| compound | case | theory | remark | quadrupole coupling C_Q of ¹⁷O [MHz] |
|---|---|---|---|---|
| InGaZnO4 quenched into the amorphous state at 270 K ps⁻¹ | O atom (bonded to 2 In and 2 Zn; 2.87 Å from the defect) at interstitial H (charge -1; as a hydroxyl; nearest metals Zn at 2.6 Å, In at 2.7 Å, In at 2.7 Å, In at 2.7 Å and In at 2.9 Å) | HSE06 on r2SCAN geometries | such values missed their lab check; a learned potential made the glass; it may ionize in a larger cell; metals trap two of the electrons, and in HSE06 such forms are almost never as stable as charge +1 | -1.83 |